Calculated properties

crystal & space group & case & theory & remark & result \\
\hline
B$_3$N$_2$P & C222 & point defect Vac$_{\mathrm{N}}$[0] (site 1 of 3), 72-atom cell & vdW-DF-cx & - & cell spin magnetic moment 0.985 μ_B; maximum local spin moment 0.098 μ_B \\
Al$_6$PAs$_5$ & P-4m2 & point defect Vac$_{\mathrm{As}}$[0] (site 1 of 3), 48-atom cell & DFT (r2SCAN) & doubtful & cell spin magnetic moment 1 μ_B \\
monoclinic BaThP$_{2}$O$_{8}$ & #15 & neutral Th on the Ba site, 48 atoms per supercell & mTASK & - & cell spin magnetic moment 2 μ_B; maximum local spin moment 1.160 μ_B \\
ZnS (zinc sulphide) & P3m1 & point defect Hf$_{\mathrm{Zn}}$ (site 2 of 8), 1 in 24 & DFT (PBEsol) & doubtful: the moment doesn't fit the electron count, so bands are partly filled on this k-mesh & cell spin magnetic moment 1.875 μ_B; maximum local spin moment 0.646 μ_B \\
chalcopyrite-type CuPN$_2$ & - & point defect Te$_{\mathrm{P}}$, 1 in 8 & DFT (PBEsol) & - & cell spin magnetic moment 0.910 μ_B; maximum local spin moment 0.109 μ_B \\
SrVSi2O7 & Cmcm & N substituting for O (site 4 of 4), 1 in 28 & DFT (PBEsol) & - & cell spin magnetic moment 3 μ_B; maximum local spin moment 0.736 μ_B \\
KTaO$_3$ (KTO) & Pm-3m & point defect Mo$_{\mathrm{Ta}}$, 1 in 8 & DFT (PBEsol) & doubtful & cell spin magnetic moment 0.333 μ_B; maximum local spin moment 0.149 μ_B \\
tetragonal STO & I4/mcm & point defect Si$_{\mathrm{O}}$ (4-fold site), 1 in 24 & DFT (r2SCAN) & - & cell spin magnetic moment 2 μ_B; maximum local spin moment 0.645 μ_B \\
Y$_4$S$_3$O$_4$ & Amm2 & point defect As$_{\mathrm{O}}$ (site 2 of 3), 1 in 12 & DFT (LDA) & doubtful & cell spin magnetic moment 0.111 μ_B; maximum local spin moment 0.075 μ_B \\
L21 Co$_2$FeAl & - & point defect Ge$_{\mathrm{Al}}$, 1 in 8 & DFT (LDA) & - & cell spin magnetic moment 39.48 μ_B; maximum local spin moment 2.639 μ_B \\
Al$_2$S$_3$ (aluminium sulfide) & R-3 & point defect Si$_{\mathrm{Al}}$ (site 2 of 3), 1 in 16 & DFT (PBEsol) & doubtful: the moment doesn't fit the electron count, so bands are partly filled on this k-mesh & cell spin magnetic moment 0.508 μ_B; maximum local spin moment 0.123 μ_B \\
2H-silicon carbide & - & point defect Li$_{\mathrm{Si}}$, 1 in 36 & DFT (r2SCAN) & - & cell spin magnetic moment 3 μ_B; maximum local spin moment 0.363 μ_B \\
Rb$_3$NaW$_2$O$_8$ & P-3m1 & point defect P$_{\mathrm{O}}$ (2-fold site), 1 in 16 & r²SCAN+D3(BJ)-ATM & - & cell spin magnetic moment 1 μ_B; maximum local spin moment 0.440 μ_B \\
Sr3CaFe4O12 & P4/mmm & neutral Sr vacancy (site 2 of 3), 40-atom cell & DFT (r2SCAN) & doubtful & cell spin magnetic moment 29.98 μ_B \\
stannite-type copper cadmium tin selenide & - & point defect Ru$_{\mathrm{Cu}}$, 1 in 8 & DFT (PBEsol) & doubtful & cell spin magnetic moment 0.168 μ_B; maximum local spin moment 0.079 μ_B \\
Mo$_3$S$_3$Se$_2$Te & P3m1 & point defect Te$_{\mathrm{i}}$[0], 36-atom cell & BEEF-vdW & doubtful & cell spin magnetic moment 0.124 μ_B; maximum local spin moment 0.038 μ_B \\